Computed values

formula	case	functional	remark	TS energy relative to separated reactants [eV]	activation energy E_a referenced to the adsorbed state [eV]
OH-terminated amorphous SiO2 (4.1 OH nm⁻²)	reaction [CH3O3S]* + Ru(EtCp)2 → EtCp* + [CH3O3S]Ru(EtCp) (Ru(EtCp)2 = bis(ethylcyclopentadienyl)ruthenium) at a full inhibitor layer of methanesulfonic acid (bound by MeSO3H + OH* → CH3SO3* + H2O; 3.4 per nm²), less one molecule per cell,, 1.45 nm² cell	r2SCAN+rVV10	not checked against measurements; from a constrained structure, not a true saddle; one patch of a glass that a learned potential made; the constraint may raise the top; the slab has a lower form	2.96	3.83